DFT results

We ran PBE0-D3(BJ) on the gas-phase reaction Mg(hfac)2 → Mg(hfac) + hfac (hfac: hexafluoroacetylacetonato) (remark: not checked against measurements) and found that its bond dissociation enthalpy at 298 K is 536.6 kJ mol⁻¹ and its reaction entropy ΔSr (298 K, 1 bar) is 227 J/(mol K).
We ran r2SCAN-D4//PBE0-D3(BJ) on the gas-phase reaction BF3(NMe3) → BF3 + NMe3 (remark: this method missed its lab check) and found that its bond dissociation enthalpy at 298 K is 121.4 kJ mol⁻¹.
We ran PBE0-D3(BJ) on the gas-phase reaction AsCl2(OH) → AsCl2 + OH (remark: not checked against measurements) and found that its bond dissociation enthalpy at 298 K is 344.6 kJ mol⁻¹ and its reaction entropy ΔSr (298 K, 1 bar) is 153 J/(mol K).
When the gas-phase reaction MnCp(CO)2(SMe2) → MnCp(CO)2 + Me2S is calculated with ωB97M(2)//PBE0-D3(BJ) (remark: this method missed its lab check; far from the other functionals; a ground state's spin is unsure), the bond dissociation enthalpy at 298 K is 240.5 kJ mol⁻¹.
When the gas-phase reaction Ge(OH)4 → Ge(OH)3 + OH is calculated with ωB97M(2)//PBE0-D3(BJ) (remark: not checked against measurements), the bond dissociation enthalpy at 298 K is 445.3 kJ mol⁻¹.
When the gas-phase reaction AuCl(OH2) → AuCl + H2O is calculated with ωB97M(2)//PBE0-D3(BJ) (remark: this method missed its lab check), the bond dissociation enthalpy at 298 K is 116.0 kJ mol⁻¹.
We ran r2SCAN-D4//PBE0-D3(BJ) on the gas-phase reaction VEt4 → VEt3 + Et and found that its bond dissociation enthalpy at 298 K is 191.4 kJ mol⁻¹.
We ran PBE0-D3(BJ) on the gas-phase reaction ScCp2(NiPr2) → ScCp2 + NiPr2 (remark: not checked against measurements) and found that its bond dissociation enthalpy at 298 K is 284.8 kJ mol⁻¹ and its reaction entropy ΔSr (298 K, 1 bar) is 228 J/(mol K).
We ran ωB97M-V//PBE0-D3(BJ) on the gas-phase reaction AlMe3(OH2) → AlMe3 + H2O (remark: this method missed its lab check) and found that its bond dissociation enthalpy at 298 K is 65.3 kJ mol⁻¹, its ΔGr at 298 K and 1 bar is 26 kJ mol⁻¹, its ΔGr at 500 K and 1 bar is 0.0 kJ mol⁻¹ and its ΔGr at 700 K and 1 bar is -24 kJ mol⁻¹.
We ran r2SCAN-D4//PBE0-D3(BJ) on the gas-phase reaction Zr(NMe2)4(CO) → Zr(NMe2)4 + CO (remark: not checked against measurements) and found that its bond dissociation enthalpy at 298 K is 24.7 kJ mol⁻¹.
We ran CCSD(T)//PBE0-D3(BJ) on the gas-phase reaction NbF5(NCMe) → NbF5 + MeCN (NCMe: acetonitrile) (remark: not checked against measurements) and found that its bond dissociation enthalpy at 298 K is 84.9 kJ mol⁻¹.
When the gas-phase reaction InMe2Cl → InMe2 + Cl is calculated with PBE0-D3(BJ) (remark: not checked against measurements), the bond dissociation enthalpy at 298 K is 417.7 kJ mol⁻¹ and the reaction entropy ΔSr (298 K, 1 bar) is 134 J/(mol K).
We ran r2SCAN-D4//PBE0-D3(BJ) on the gas-phase reaction B(NMe2)2(OH) → B(NMe2)2 + OH (remark: not checked against measurements) and found that its bond dissociation enthalpy at 298 K is 561.4 kJ mol⁻¹.
When the gas-phase reaction PMe2(NEt2) → PMe2 + NEt2 is calculated with CCSD(T)//PBE0-D3(BJ) (remark: not checked against measurements), the bond dissociation enthalpy at 298 K is 288.5 kJ mol⁻¹.
We ran r2SCAN-D4//PBE0-D3(BJ) on the gas-phase reaction BMe2(NSi2H6) → BMe2 + NSi2H6 (NSi2H6: disilylamido) (remark: not checked against measurements) and found that its bond dissociation enthalpy at 298 K is 524.0 kJ mol⁻¹.
We ran PBE0-D3(BJ) on the gas-phase reaction GeMe2(NMe2)2 → GeMe(NMe2)2 + Me and found that its bond dissociation enthalpy at 298 K is 312.1 kJ mol⁻¹ and its reaction entropy ΔSr (298 K, 1 bar) is 168 J/(mol K).
We ran ωB97M(2)//PBE0-D3(BJ) on the gas-phase reaction Cu(OEt) → Cu + OEt (remark: not checked against measurements) and found that its bond dissociation enthalpy at 298 K is 258.3 kJ mol⁻¹.
We ran ωB97M-V//PBE0-D3(BJ) on the gas-phase reaction AsH2(OiPr) → AsH2 + OiPr (remark: not checked against measurements) and found that its bond dissociation enthalpy at 298 K is 276.5 kJ mol⁻¹, its ΔGr at 298 K and 1 bar is 227 kJ mol⁻¹, its ΔGr at 500 K and 1 bar is 193 kJ mol⁻¹ and its ΔGr at 700 K and 1 bar is 158 kJ mol⁻¹.
We ran PBE0-D3(BJ) on the gas-phase reaction ScCp2(OH) → ScCp2 + OH (remark: not checked against measurements) and found that its bond dissociation enthalpy at 298 K is 468.8 kJ mol⁻¹ and its reaction entropy ΔSr (298 K, 1 bar) is 155 J/(mol K).
We ran ωB97M(2)//PBE0-D3(BJ) on the gas-phase reaction Sn(dmae)2 → Sn(dmae) + dmae (dmae: 2-dimethylaminoethoxo) (remark: not checked against measurements) and found that its bond dissociation enthalpy at 298 K is 402.7 kJ mol⁻¹.
We ran PBE0-D3(BJ) on the gas-phase reaction TeClI → TeCl + I (remark: spin-orbit coupling is treated only roughly) and found that its bond dissociation enthalpy at 298 K is 161.7 kJ mol⁻¹ and its reaction entropy ΔSr (298 K, 1 bar) is 106 J/(mol K).
We ran ωB97M(2)//PBE0-D3(BJ) on the gas-phase reaction HfCl3(acac) → HfCl2(acac) + Cl (acac: acetylacetonato) (remark: not checked against measurements) and found that its bond dissociation enthalpy at 298 K is 428.4 kJ mol⁻¹.
When the gas-phase reaction SiMe(OH)3 → SiMe(OH)2 + OH is calculated with CCSD(T)//PBE0-D3(BJ) (remark: not checked against measurements), the bond dissociation enthalpy at 298 K is 569.5 kJ mol⁻¹.
When the gas-phase reaction Si(NHMe)(OMe)3 → Si(OMe)3 + NHMe is calculated with ωB97M-V//PBE0-D3(BJ) (remark: not checked against measurements), the bond dissociation enthalpy at 298 K is 460.0 kJ mol⁻¹, the ΔGr at 298 K and 1 bar is 406 kJ mol⁻¹, the ΔGr at 500 K and 1 bar is 369 kJ mol⁻¹ and the ΔGr at 700 K and 1 bar is 332 kJ mol⁻¹.